According to r2SCAN shifted to the HSE06 gap, monoclinic Y4AlSiO8N [P21/c, no. 14] has an onset of direct absorption at 1 per μm of 5.70 eV, a computed onset above band gap of 0.46 eV, an onset of direct absorption at 10 per μm of 6.50 eV, a direct absorption at 589 nm of 0.00 per μm and an efficiency of an ideal solar cell 0.5 μm thick by direct absorption of 0.0 %. At the r2SCAN shifted to the HSE06 gap level, rhombohedral Ba2Pb(AsO4)2 [R-3m, no. 166] shows an onset of direct absorption at 1 per μm of 5.56 eV, a computed onset above band gap of 0.22 eV, an onset of direct absorption at 10 per μm of 5.73 eV, a direct absorption at 589 nm of 0.00 per μm and an efficiency of an ideal solar cell 0.5 μm thick by direct absorption of 0.0 %. At the r2SCAN+rVV10 shifted to the HSE06 gap level, triclinic C26H24Cd2N6O14 [P-1, no. 2] shows an onset of direct absorption at 1 per μm of 3.17 eV, a computed onset above band gap of 0.03 eV, an onset of direct absorption at 10 per μm of 4.13 eV, a direct absorption at 589 nm of 0.00 per μm and an efficiency of an ideal solar cell 0.5 μm thick by direct absorption of 2.1 %. At the r2SCAN shifted to the HSE06 gap level, Ca2CeO4 [Pbam] shows an onset of direct absorption at 1 per μm of 4.20 eV, a computed onset above band gap of 0.07 eV, an onset of direct absorption at 10 per μm of 4.94 eV, a direct absorption at 589 nm of 0.00 per μm and an efficiency of an ideal solar cell 0.5 μm thick by direct absorption of 0.0 %.